Task: estimate the MS2 result for rhombohedral Si₇Ge (space group R3, rhombohedral) (remark: doubtful: it includes the strain energy of another functional's geometry).
Answer: mixing energy relative to Si and Ge in the Ia3̄ structure 12.62 meV atom⁻¹